First-principles data

Rh3NiGa2 (P-3m1); PBEsol; bulk modulus K 222 GPa